First-principles data

Compound; Space group; Case; Method; Result
BiMg2Pd; P4/mmm, no. 123; -; DFT-PBEsol; density of states within about 0.4 eV of the Fermi energy 0.356 states/eV per atom
Ba2Au4Sn3Sb; C222; Li substituting for Au (site 1 of 3), 1 in 12; DFT-r2SCAN; density of states within about 0.4 eV of the Fermi energy 0.426 states/eV per atom
As3GeIr4La2; P-4m2, no. 115; Sn_Ge, 1 in 4; r²SCAN+SOC; density of states within about 0.4 eV of the Fermi energy 0.512 states/eV per atom
Au3Mg2Cu2; I4mm; -; DFT-r2SCAN; density of states within about 0.4 eV of the Fermi energy 0.296 states/eV per atom
YPd5Te; P4/mmm; -; DFT-r2SCAN; density of states within about 0.4 eV of the Fermi energy 0.349 states/eV per atom
Ca2CuGa4Pt3; P-4m2, no. 115; Au_Cu, 1 in 4; SOGGA; density of states within about 0.4 eV of the Fermi energy 0.473 states/eV per atom
AlB2; P6/mmm, no. 191; Pd_Al, 1 in 24; DFT-HSE06; density of states within about 0.4 eV of the Fermi energy 0.115 states/eV per atom
B20 AlPt; P2_13, no. 198; Ir_Pt, 1 in 16; r²SCAN+SOC; density of states within about 0.4 eV of the Fermi energy 0.266 states/eV per atom
LaNRh2Si2; I4/mmm, no. 139; F_N, 1 in 5; HSE12; density of states within about 0.4 eV of the Fermi energy 0.210 states/eV per atom
Ca3PtZn3; P-1, no. 2; Fe_Pt, 1 in 4; DFT-r2SCAN; "density of states within about 0.4 eV of the Fermi energy 0.591 states/eV per atom; spin polarisation of the electronic states near the Fermi level -4.77 %; total magnetization of the cell 2.28 Bohr magnetons; largest on-site spin moment 2.842 Bohr magnetons"
AlC2GeMo4; Amm2, no. 38; -; DFT-PBEsol; density of states within about 0.4 eV of the Fermi energy 0.589 states/eV per atom
Al3Cu4GaY2; P-4m2, no. 115; -; DFT-HSE06; density of states within about 0.4 eV of the Fermi energy 0.391 states/eV per atom
MgPd4In3; I4/mmm; -; optB86b-vdW; density of states within about 0.4 eV of the Fermi energy 0.352 states/eV per atom
SrPtNiGa2; Cmme; Au substituting for Ni, 1 in 6; DFT-r2SCAN; density of states within about 0.4 eV of the Fermi energy 0.500 states/eV per atom
Ge6Si5C3; Cm; neutral Ge vacancy (site 6 of 6), 28-atom cell; HISS; density of states within about 0.4 eV of the Fermi energy 0.038 states/eV per atom
Ba3MgSe8Y3; R-3m, no. 166; -; v2-sregTM; density of states within about 0.4 eV of the Fermi energy 0.219 states/eV per atom